DFT results

Compound, Symmetry, System, experimental value, Theory, Remark, Result
Pb7 S1 Se3 Te3, "Cm, no. 8", -, -, PET-OMAD-S (machine-learned potential), -, wavenumber of the lowest-lying optical phonon at the Brillouin zone centre (negative if imaginary) -57.53 1/cm
F6 K1 Rb1 Rh1, "F-43m, no. 216", [001] axis strained uniaxially by +1.5%, -, PBEsol, -, magnetic moment 0.11 Bohr magnetons per atom
Al3 As2 Sb1, "P3m1, no. 156", shear strain of +1.5% between the [11-20] and [1-100] directions, -, PBEsol, -, mean NN distance 2.491 angstrom; min. As–1NN distance 2.461 angstrom; distance from arsenic to the furthest atom in its first coordination sphere 2.512 angstrom
SnSi4C5, P3m1, +1.5% biaxial strain in the (0001) plane, -, PBEsol, -, ε_zz (z normal to the (0001) plane) -0.371 %
L12 Pt3Ga, "Pm-3m, no. 221", -, -, RPBE, -, average DOS within approximately ±0.2 eV of the Fermi level 0.662 states/eV per atom
O4 Si1 Ti1, "Cmmm, no. 65", lattice parameters set to GeSiO4 values, "Ti0.5Si0.5O2 (alloy): static permittivity 23 (sol-gel film calcined at 600 C, 0.5 kHz to 13 MHz, approximate)", PBE, doubtful, ε(0) 49.3
Hf1 O8 Sn1 Zr2, "I-4, no. 82", -, -, MACE-MPA-0 (machine-learned potential), -, E_form -3.09 eV atom⁻¹
Br2 Cu3 O4 Sr2, "I4/mmm, no. 139", "+1% [001] uniaxial strain, lateral dimensions fixed", -, PBEsol, -, magnetic moment 0.07 Bohr magnetons per atom
Mo3 Nb1 Ta1, "Cm, no. 8", "+2% [010] uniaxial strain, lateral dimensions fixed", -, rev-vdW-DF2, -, average DOS within approximately ±0.2 eV of the Fermi level 0.558 states/eV per atom; E(ε) − E(0) 8.312 meV atom⁻¹; axial stress under uniaxial loading (tensile positive) 7.748 GPa
ZrTiSe2Te2, -, sheet, -, LDA, doubtful, average DOS within approximately ±0.2 eV of the Fermi level 0.292 states/eV per atom
C1 N4 Ti5, "R-3m, no. 166", -, -, RPBE, -, average DOS within approximately ±0.2 eV of the Fermi level 0.384 states/eV per atom
Co1 O2 Zn1, "P-6m2, no. 187", -, -, MACE-MPA-0 (machine-learned potential), -, arithmetic mean of the Voigt and Reuss shear moduli 38.84 GPa; VRH-averaged elastic modulus E 105.0 GPa; elastic stiffness coefficient c11 197.0 GPa; elastic stiffness coefficient c12 143.6 GPa; elastic stiffness coefficient c13 77.79 GPa; elastic stiffness coefficient c33 130.9 GPa